Calculated properties

Calculations on CdY2ScC (P4/mmm) with PBEsol yield a volume per atom of 22 Å^3/atom.

Calculations on Ga₄InAs₄Sb (Cm, no. 8) with PET-OMAD-S (machine-learned potential) yield a volume per atom of 25 Å^3/atom.

With mBEEF, we obtain for Au₄Lu (I4/mmm, no. 139) a volume per atom of 19 Å^3/atom.

With MACE-MPA-0+D3(BJ) (machine-learned potential), we obtain for ordered ZnS₀.₈Te₀.₂ (R3m, no. 160) a volume per atom of 21 Å^3/atom.

With PBEsol, we obtain for In2GaAlN4 (P-42m) a volume per atom of 13 Å^3/atom.

With BEEF-vdW, we obtain for ordered InAs₀.₅Sb₀.₅ (Cm, no. 8) a volume per atom of 34 Å^3/atom.

With HISS+SOC, we obtain for AlCuW (P3₁12, no. 151) a volume per atom of 14 Å^3/atom.

With PET-MAD-S 1.6 (machine-learned potential), we obtain for ordered InAs₀.₈Sb₀.₂ (R3m, no. 160) (-1.5% uniaxial strain along [11-20]) a volume per atom of 29 Å^3/atom.

With PET-MAD-S 1.6 (machine-learned potential), we obtain for ordered Zr₀.₅Ti₀.₅Si (Amm2, no. 38) a volume per atom of 16 Å^3/atom.

With PBEsol, we obtain for AuAg₂Y₂Sr (I4mm, no. 107) a volume per atom of 24 Å^3/atom.

Calculations on GeSbTe₃ (P2₁/m, no. 11) (at 0.5 GPa) with r2SCAN+rVV10 yield a volume per atom of 30 Å^3/atom.

Calculations on Zn₃Cu (I4/mmm, no. 139) with HSE03+SOC yield a volume per atom of 14 Å^3/atom.

With PET-OMat-S (machine-learned potential), we obtain for IrMn₃ (Pm3̄m, no. 221) a volume per atom of 13 Å^3/atom.

Calculations on HfMgF₆ (Fm3̄m, no. 225) with SevenNet-l3i5 (machine-learned potential) yield a volume per atom of 16 Å^3/atom.

With mBEEF, we obtain for Al₂Pt₂LaMg (P3̄m1, no. 164) a volume per atom of 19 Å^3/atom.

With MACE-MPA-0+D3(BJ) (machine-learned potential), we obtain for SnAlAgTeS₃ (P1, no. 1) a volume per atom of 26 Å^3/atom.